LaTi₃O₇ (P2₁/m), S_O (site 5 of 7), sublattice concentration 1/28 | mBEEF (remark: doubtful: it includes the strain energy of another functional's geometry) | substitutional energy 4.07 eV
WAl₅ (P6₃22), Ir_Al (site 3 of 3), sublattice concentration 1/30 | PET-OMat-S (machine-learned potential) | substitutional energy -1.02 eV
B11 TiAg (P4/nmm), vanadium at the Ti position, sublattice concentration 1/16 | HSE06 | substitutional energy 0.81 eV
Cu₆Zn (R3̄), Cd_Zn, sublattice concentration 1/4 | LDA (remark: doubtful: it includes the strain energy of another functional's geometry) | substitutional energy 0.83 eV
Pd₂Te₃ (R3̄c), I_Te, sublattice concentration 1/18 | r2SCAN (remark: doubtful: it relaxed to a cell whose proportions differ from the given one's by over 8%) | substitutional energy 0.15 eV
ordered CdS₀.₆₂₅Se₀.₁₂₅Te₀.₂₅ (Pmm2), Mn_Cd (site 1 of 6), sublattice concentration 1/16 | HSE06 (remark: doubtful: it includes the strain energy of another functional's geometry) | substitutional energy -0.54 eV
PbSi₃ (P4̄m2), In_Pb, sublattice concentration 1/8 | optB88-vdW | substitutional energy -0.19 eV
Ca₂CuGe₂ (C2/m), Hf_Ca (11-fold site), sublattice concentration 1/12 | r2SCAN | substitutional energy 0.59 eV
Hf₃SnS₈ (P2/m), vanadium at the Hf position (site 1 of 2), sublattice concentration 1/6 | SevenNet-0+D3(BJ) (machine-learned potential) | substitutional energy 2.52 eV
La2Ir4AsP3 (P-4m2), Si substituting for As, 1 in 4 | PET-MAD-S 1.6 (machine-learned potential) | substitutional energy -0.69 eV
Ca5Al4 (C2/m), Cd substituting for Al (next to 1 Al), 1 in 16 | PBEsol | substitutional energy -0.18 eV
ZrSn₃S₆Te₂ (Cm), Br_S (site 2 of 4), sublattice concentration 1/12 | r2SCAN+SOC (remark: doubtful: it includes the strain energy of another functional's geometry) | substitutional energy -0.38 eV
Mo₃Al₈ (C2/m), Sn_Al (site 2 of 4), sublattice concentration 1/24 | HSE06 | substitutional energy 1.60 eV
Ta5Ni4P4 (P-1), Co substituting for Ni, 1 in 8 | r2SCAN | substitutional energy 0.36 eV
TaW₃ (P4/mmm), Ti_W (next to 8 W), sublattice concentration 1/24 | HSE06 (remark: doubtful: it includes the strain energy of another functional's geometry) | substitutional energy 0.16 eV
Sc₄In₃N₇ (Imm2), Sn_In (site 3 of 3), sublattice concentration 1/6 | HSE06 (remark: doubtful: it includes the strain energy of another functional's geometry) | substitutional energy 1.14 eV
K₂CaMgAs₂ (P4̄m2), Sn_As, sublattice concentration 1/8 | MACE-MPA-0 (machine-learned potential) | substitutional energy 1.65 eV
tetragonal InTe, Bi_In (4-fold site), sublattice concentration 1/16 | PET-OMat-S (machine-learned potential) | substitutional energy 0.81 eV
HfPt₃Se₅Te₃ (P3m1), As_Te (site 2 of 3), sublattice concentration 1/9 | r2SCAN+rVV10 | substitutional energy 0.57 eV
SnPtS₃Se (C2/m), Bi_Pt, sublattice concentration 1/8 | SCAN+rVV10 (remark: doubtful: it includes the strain energy of another functional's geometry) | substitutional energy 1.66 eV
α-GeSe (Pnma), Co substituting for Ge, 1 in 16 | LDA (remark: doubtful: it includes the strain energy of another functional's geometry) | substitutional energy 2.11 eV
ZrSn₃S₄Se₄ (C2/m), Sb_S (next to 3 Sn), sublattice concentration 1/8 | PBEsol | substitutional energy 0.49 eV
NaCl-type GaTe, N_Te, sublattice concentration 1/16 | r2SCAN | substitutional energy 1.62 eV
Bi₂Pd (Fm3̄m), Mg_Bi, sublattice concentration 1/16 | MACE-MPA-0 (machine-learned potential) | substitutional energy -0.43 eV